compound & system & functional & frozen-host frequency of the lowest-lying of the three vibrational modes of the boron atom [cm⁻¹] & middle of three vibrational eigenfrequencies with only the B atom free to move [cm⁻¹] & frozen-host frequency of the hardest of the three vibrational modes of the boron atom [cm⁻¹] \\
\hline
interstitial boron just below the scandium-terminated (010) surface of ScSi & axes c < a < b, 1.7 B atoms/nm², most stable site 2.15 to 4.3 Å deep & rev-vdW-DF2 & 434 & 546 & 553 \\